{"compound": "Na2AuSb", "space_group": "Cmcm", "method": "r2SCAN+rVV10", "formation energy [eV/atom]": -0.52}